Calculated properties

low-density a-InGaZnO4 model with ρ = 4.75 g·cm⁻³, In atom (bonded to 5 O at 2.08 to 2.16 Å), defect-free quenched configuration #4; r²SCAN (remark: such values missed their lab check, which had only other elements; a learned potential made the glass); ¹¹⁵In quadrupole coupling C_Q (eQV_zz/h): 241 MHz; asymmetry parameter η of the electric field gradient tensor: 0.62